First-principles data

MoVNb$_2$Ta$_2$N$_6$ in P$\bar{6}$ | r²SCAN | formation energy: -1.1 eV per atom
YGaN2 in P3m1 | PBEsol | calculated band gap: 0.9 eV
Sn2HfGeAs4 in Cm | PBEsol | formation energy: 0.0 eV per atom
Hg$_3$S$_2$Se in P31m | Stillinger-Weber (force field) | elastic constant C44: 20.08 GPa | Poisson's ratio (Hill average): 0.341 | longitudinal speed of sound in a polycrystal: 3.412 km/s | transverse speed of sound in a polycrystal: 1.678 km/s | elastic Debye temperature: 189.1 K
Sb$_2$S$_2$Te in I4$_1$md, at the lattice parameters of Ga$_2$S$_2$Te | WC | density of states within about 0.2 eV of the Fermi level: 0.623 states/eV per atom
SnZnO2 in P4mm | PBE+D3 | hole mass (harmonic mean over directions): 1.061 m_e
1T-PtTe$_2$ | PBE+D3(BJ) | bulk modulus: 74 GPa
Ru$_3$WO$_8$ in Pmmm, (001) biaxial strain, ε = -0.5% | LDA | density of states within about 0.4 eV of the Fermi level: 0.696 states/eV per atom | energy relative to the unstrained cell: 1.142 meV/atom | mean in-plane stress, positive in tension: -3.558 GPa